Computed values

LaPd4Te2 in No. 136 | DFT (r2SCAN) | density of states at the Fermi energy including spin-orbit interaction 0.55 per eV per atom
MgPtAl3 in Pnma | DFT (r2SCAN) | Pt 5d projected DOS at the Fermi level (states/eV per Pt atom) 0.14 | Al 3p projected DOS at the Fermi level (states/eV per Al atom) 0.24